[r2SCAN meta-GGA] CaLaGa3 (space group Cmcm): interband ε2 (3 eV) = 10, interband ε2 (5 eV) = 8.4